DFT results

## transition state for the gas-phase ligand-exchange reaction Nb(CH3)3Cl2 + Zn(C2H5)2 → Nb(C2H5)(CH3)3Cl + Zn(C2H5)Cl, singlet pathway
ωB97X-D3(BJ) results
C-Zn Mayer bond order (additional bond between the two reactants): 0.27
total Hirshfeld charge on the first reactant's atoms: -0.07 e